* ordered GaP0.5Sb0.5 [P3m1], uniaxially strained by +0.5% along [1-100]: DFT (r2SCAN) near-Fermi-level density of states (DOS, window half-width ≈ 0.2 eV) 0.024 states/eV per atom, E_strain 0.207 meV atom⁻¹, σ (uniaxial, tension positive) 0.537 GPa
* BaAgAuGa2 [Imm2]: r²SCAN+SOC near-Fermi-level density of states (DOS, window half-width ≈ 0.2 eV) 0.353 states/eV per atom
* Pd5AgTe [P4/mmm]: hybrid DFT (HSE06) near-Fermi-level density of states (DOS, window half-width ≈ 0.2 eV) 0.323 states/eV per atom, Hill shear modulus 43.33 GPa, VRH Young's modulus 117.5 GPa, C11 171.2 GPa, C12 113.6 GPa, C13 117.3 GPa
* Co3Al2Ge2 [Immm], +0.5% biaxial strain in the (100) plane: DFT-PBEsol near-Fermi-level density of states (DOS, window half-width ≈ 0.2 eV) 0.465 states/eV per atom, E_strain 0.513 meV atom⁻¹, average in-plane stress (σxx + σyy)/2 (tensile > 0) 1.429 GPa
* Ti3CuAl2 [P3m1]: r²SCAN-L near-Fermi-level density of states (DOS, window half-width ≈ 0.2 eV) 0.990 states/eV per atom
* NaCl-type InTe, uniaxially strained by -2% along [111]: DFT-PBEsol near-Fermi-level density of states (DOS, window half-width ≈ 0.2 eV) 0.458 states/eV per atom, ⟨vF⟩ 10.12 10⁵ m/s, E_strain 1.429 meV atom⁻¹, σ (uniaxial, tension positive) -0.754 GPa
* Ta2W3Ge [R-3m]: DFT (r2SCAN) near-Fermi-level density of states (DOS, window half-width ≈ 0.2 eV) 0.221 states/eV per atom, Drude ħω_p (rms average over x, y and z) 2.846 eV, free-carrier plasma energy in the ab plane 2.716 eV, Drude plasma frequency for light polarized along c 3.091 eV, (ρλ)_avg over directions 35.78 10⁻¹⁶ Ω m², in-plane ρλ product 38.87 10⁻¹⁶ Ω m²
* VCrO2 [R-3m]: PBEsol+SOC (remark: not the ground state) near-Fermi-level density of states (DOS, window half-width ≈ 0.2 eV) 0.733 states/eV per atom, highest spin moment of any atom 2.515 Bohr magnetons, maximum absolute site-resolved orbital moment m_orb 0.018 Bohr magnetons
* Nb3Rh [Pm-3n], biaxially strained by -1% in the (111) plane: DFT-PBEsol near-Fermi-level density of states (DOS, window half-width ≈ 0.2 eV) 0.793 states/eV per atom, E_strain 3.048 meV atom⁻¹, average in-plane stress (σxx + σyy)/2 (tensile > 0) -2.986 GPa
* TiSi [P4/mmm], lattice parameters set to TiAl values: DFT (r2SCAN) (remark: doubtful) near-Fermi-level density of states (DOS, window half-width ≈ 0.2 eV) 0.500 states/eV per atom
* Zr2As [I4/mmm], at 4 GPa: r²SCAN+rVV10 near-Fermi-level density of states (DOS, window half-width ≈ 0.2 eV) 0.542 states/eV per atom
* BaMg2Pt [R3m]: DFT (LDA) near-Fermi-level density of states (DOS, window half-width ≈ 0.2 eV) 0.611 states/eV per atom, ⟨vF⟩ 4.617 10⁵ m/s